With r²SCAN+SOC, we obtain for C8H8O6Zn (C2/c) a valence spin splitting of 0.00 meV, a valence spin splitting coefficient α of 0.00 eV Å, a conduction spin splitting of 0.00 meV and a conduction spin splitting coefficient α of 0.00 eV Å.

Calculations on Pt2Rh6Ta (C2/m) with DFT-r2SCAN yield a mean Bader charge (Ta) of 1.69 e, a mean Bader charge (Rh) of -0.10 e and a mean Bader charge (Pt) of -0.56 e.